Computed values

With r2SCAN+rVV10, we obtain for La6CBi2 (Fm-3m) a spin contribution to the total magnetic moment with SOC of 1.90 μB per formula unit.
Calculations on Ba₄LaSn₃O₁₂ (#229) with r2SCAN meta-GGA yield a spin contribution to the total magnetic moment with SOC of 1.00 μB per formula unit.
Calculations on Yb₂GaPO₆ (#87) with r2SCAN meta-GGA yield a spin contribution to the total magnetic moment with SOC of 0.14 μB per formula unit.
Calculations on Sc₅Pd₂Au (#140) with r2SCAN meta-GGA yield a spin contribution to the total magnetic moment with SOC of 0.41 μB per formula unit.
Calculations on Ba₈PdSn₂ (#12) with r2SCAN meta-GGA yield a spin contribution to the total magnetic moment with SOC of 0.96 μB per formula unit.
Calculations on LiTl₄Ni₄O₁₂ (#1) with r2SCAN+U yield a spin contribution to the total magnetic moment with SOC of 5.00 μB per formula unit.
Calculations on HfCo5B2 (Immm) with r2SCAN meta-GGA yield a spin contribution to the total magnetic moment with SOC of 6.07 μB per formula unit.
With r2SCAN+rVV10, we obtain for Ba₂AuNpS₅ (#36) a spin contribution to the total magnetic moment with SOC of 0.17 μB per formula unit.
With r2SCAN meta-GGA, we obtain for Ni₉In₂Sn (#123) a spin contribution to the total magnetic moment with SOC of 2.19 μB per formula unit.
With r2SCAN+U, we obtain for Cu₂PaF₈ (#42) a spin contribution to the total magnetic moment with SOC of 1.00 μB per formula unit.
With r2SCAN meta-GGA, we obtain for Ti3Cu4Sn4 (Immm) a spin contribution to the total magnetic moment with SOC of 1.88 μB per formula unit.
Calculations on V₅Mo₄Au (#123) with r2SCAN meta-GGA yield a spin contribution to the total magnetic moment with SOC of 1.98 μB per formula unit.
With r2SCAN meta-GGA, we obtain for La₅IrGe₂ (#55) a spin contribution to the total magnetic moment with SOC of 0.75 μB per formula unit.
With r2SCAN meta-GGA, we obtain for Hf₂Ni₅Ir (#55) a spin contribution to the total magnetic moment with SOC of 0.27 μB per formula unit.
With r2SCAN+U, we obtain for Ni3TeO8 (P2) a spin contribution to the total magnetic moment with SOC of 4.00 μB per formula unit.
With r2SCAN meta-GGA, we obtain for La2Ni3IrGe4 (P-4m2) a spin contribution to the total magnetic moment with SOC of 0.48 μB per formula unit.
Calculations on ScHf4NbSi4 (P4/m) with r2SCAN meta-GGA yield a spin contribution to the total magnetic moment with SOC of 0.41 μB per formula unit.
Calculations on Rb₄Pa₃NpS₁₂ (#229) with r2SCAN+rVV10 yield a spin contribution to the total magnetic moment with SOC of 0.96 μB per formula unit.
With r2SCAN meta-GGA, we obtain for Na₄SbO₅ (#79) a spin contribution to the total magnetic moment with SOC of 1.00 μB per formula unit.
Calculations on Sr₆IrZn₂ (#14) with r2SCAN meta-GGA yield a spin contribution to the total magnetic moment with SOC of 0.15 μB per formula unit.
Calculations on Ba₁₂Pd₆Sb (#204) with r2SCAN meta-GGA yield a spin contribution to the total magnetic moment with SOC of 1.19 μB per formula unit.
Calculations on VSe₄At (#15) with r2SCAN+rVV10 yield a spin contribution to the total magnetic moment with SOC of 0.25 μB per formula unit.
With r2SCAN meta-GGA, we obtain for Hf₃Cu₂Zn₇ (#166) a spin contribution to the total magnetic moment with SOC of 2.20 μB per formula unit.
Calculations on Tl₂MgPu₃O₁₂ (#2) with r2SCAN+U yield a spin contribution to the total magnetic moment with SOC of 1.87 μB per formula unit.
Calculations on Cs₅P₂I₂ (#64) with r2SCAN+rVV10 yield a spin contribution to the total magnetic moment with SOC of 1.00 μB per formula unit.
With r2SCAN meta-GGA, we obtain for Sc₄IrBi (#11) a spin contribution to the total magnetic moment with SOC of 1.13 μB per formula unit.
Calculations on Ti₂TaSb (#40) with r2SCAN meta-GGA yield a spin contribution to the total magnetic moment with SOC of 1.64 μB per formula unit.
Calculations on Ba₃AlSn₂O₉ (#164) with r2SCAN meta-GGA yield a spin contribution to the total magnetic moment with SOC of 1.00 μB per formula unit.
With r2SCAN meta-GGA, we obtain for La6Ga2Sn (Immm) a spin contribution to the total magnetic moment with SOC of 0.67 μB per formula unit.
With r2SCAN meta-GGA, we obtain for Sc₃PtN (#221) a spin contribution to the total magnetic moment with SOC of 0.96 μB per formula unit.
Calculations on Ca₆Bi₂P (#14) with r2SCAN+rVV10 yield a spin contribution to the total magnetic moment with SOC of 0.95 μB per formula unit.
Calculations on La5Ga2Bi (I4/mcm) with r2SCAN meta-GGA yield a spin contribution to the total magnetic moment with SOC of 0.87 μB per formula unit.